Simulation summary

HSE06-D3(BJ)//r2SCAN+rVV10 run on (2×1) Si(100) with one hydrogen atom chemisorbed on each atom of the surface dimers, etch step (*Si)2(*SiH)SiH + HCl(g) → (*Si)2SiHCl + *SiH2 (HCl breaking the Si-Si dimer bond; doped with P; P in place of a subsurface Si, two bonds from the site), lateral cell size: 1.18 nm² (remark: r2SCAN+rVV10 missed its lab check on barriers; a state is metallic, and so sensitive to the k-mesh; for very heavy doping, and the dopant's effect is uncertain by about 0.1 eV; its electronic state is in doubt) finished: Ea (from the adsorbed state) = 1.37 eV, TS energy relative to isolated reactants = 1.19 eV, reverse barrier height = 1.94 eV, effective barrier (largest energy rise from an earlier to a later state along the pathway) = 1.37 eV
rev-vdW-DF2//r2SCAN+rVV10 run on α-cristobalite SiO2(101) with 4.9 single silanols per nm², etch step (*O)SiF3 + HF(g) → *OH + SiF4(g) (HF breaking the last Si-O back bond, with a neighbouring group of the surface as the proton's relay; once the site has reacted with 2 HF), 1.63 nm² cell (remark: r2SCAN+rVV10 missed its lab check on barriers) finished: Ea from the adsorbed state = 1.76 eV, transition state energy with respect to the separated reactants = 1.09 eV, ETS − E_products(ads) = 1.54 eV